Calculated properties

Crystal & Symmetry & Case & Method & Remark & Result \\
\hline
intermetallic Zr$_4$TaAl & Amm2, No. 38 & - & r²SCAN & - & mean distance from Zr to its 8 nearest neighbours 3.069 Å \\
intermetallic V$_2$Ir$_3$Mg & P4/mmm, No. 123 & - & SevenNet-l3i5 (machine-learned potential) & - & formation energy -0.57 eV per atom \\
intermetallic IrLiIn$_2$ & Fm-3m, No. 225 & in the IrRhIn$_2$ lattice & WC & - & density of states within about 0.2 eV of the Fermi level 0.361 states/eV per atom; mean Fermi velocity 9.010 10⁵ m/s \\
hafnium sulfide (HfS) & I4$_1$md, No. 109 & under biaxial strain of -3% in the (001) plane & LDA & - & volume 15.7 Å³ per atom \\
InAl$_4$P$_4$Sb & R3m, No. 160 & - & PBEsol & - & lowest optical phonon at the zone centre (negative if imaginary) 38.99 cm⁻¹ \\
HfFeIrIn & F-43m & - & OFR2 & - & volume 15.7 Å³ per atom \\
antiperovskite Ca$_3$SnO & - & under biaxial strain of +2.25% in the (110) plane & r²SCAN & without LO-TO splitting & highest zone-center phonon frequency 288 cm⁻¹ \\
potassium sodium bismuth oxide (KNa$_2$BiO$_4$) & I-42m, No. 121 & - & PET-OMAD-S (machine-learned potential) & - & bulk modulus 35 GPa \\
scandium zirconium tin nitride (ScZrSnN) & P-3m1, No. 164 & - & PBEsol & - & lowest optical phonon at the zone centre (negative if imaginary) 64.99 cm⁻¹; resistivity from phonons at 300 K (in the basal plane) 14.01 μΩ cm; resistivity from phonons at 300 K (along c) 43.14 μΩ cm; electron-phonon coupling constant λ 0.273; electrons' mean free path at 300 K 9.758 nm \\
intermetallic TiRh$_2$Zn & P4/mmm, No. 123 & - & HSE06 & - & bulk modulus 203 GPa \\
PtB$_2$O$_4$ & C2/c, No. 15 & - & SevenNet-l3i5 (machine-learned potential) & - & formation energy -1.60 eV per atom \\
Ba$_3$Sr$_2$CaSi$_2$Cl$_4$ & C2, No. 5 & - & r²SCAN & doubtful: the gap is so narrow that the bands may be inverted & hole mass (harmonic mean over directions) 0.417 m_e \\
intermetallic Ba$_4$Cu & Pm-3m, No. 221 & in the Ba$_4$Pt lattice & r2SCAN+D3(BJ)-ATM & - & density of states within about 0.2 eV of the Fermi level 1.026 states/eV per atom \\
Ga$_4$B$_3$Sb$_7$ & R3m, No. 160 & - & r2SCAN+D3(BJ)-ATM & - & density of states within about 0.4 eV of the Fermi level 0.051 states/eV per atom \\
intermetallic NbW$_3$ & Immm, No. 71 & - & SevenNet-0 (machine-learned potential) & - & lowest optical phonon at the zone centre (negative if imaginary) 79.26 cm⁻¹ \\
calcium copper aluminum silicide (Ca$_3$CuAl$_3$Si$_2$) & P-62m, No. 189 & - & PBEsol & - & bulk modulus 69 GPa \\
lutetium yttrium oxide (Lu$_3$YO$_6$) & P3m1, No. 156 & - & r²SCAN & - & lowest optical phonon at the zone centre (negative if imaginary) 62.52 cm⁻¹ \\
Sr2FeAgO6 & R-3 & - & r2SCAN+SOC & - & net magnetic moment 0.37 μB per atom \\
scandium zirconium nitride (ScZr$_3$N$_4$) & Pm-3m, No. 221 & - & LDA & - & density of states within about 0.2 eV of the Fermi level 0.293 states/eV per atom \\
Cu$_2$ZnSnSe$_3$Te & Cm, No. 8 & - & LDA & - & density of states within about 0.2 eV of the Fermi level 0.106 states/eV per atom \\
CdSbO$_2$F & P2$_1$/m, No. 11 & (100) biaxial strain, ε$_∥$ = +1%, ε$_⊥$ = 0 & rVV10 & - & energy relative to the unstrained cell 1.738 meV/atom; mean in-plane stress, positive in tension 1.694 GPa \\
intermetallic Ti$_2$MoAl$_2$ & C2/m, No. 12 & - & MS0 & - & volume 16.0 Å³ per atom \\
calcium gold arsenide (CaAuAs) & P6$_3$mc, No. 186 & - & PBEsol & - & volume 21.6 Å³ per atom \\
lanthanum cadmium mercury silicide (LaCd$_2$HgSi) & I4mm, No. 107 & - & PET-OMat-S (machine-learned potential) & without LO-TO splitting & highest zone-center phonon frequency 289 cm⁻¹ \\